Calculated properties

Q: What does TASK give for substitutional B on the C site near the SiO2/4H-SiC(11-20) interface (2.2 Å into the 4H-SiC from interface 1) (remark: one site in one model; a metastable level in HSE06; includes a wider rearrangement of the stack; the same calculation in HSE06 missed its lab check)?
A: The ε(+1/0) − E_VBM, 4H-SiC is 0.91 eV and the ε(0/-1) − E_VBM, 4H-SiC is 0.69 eV.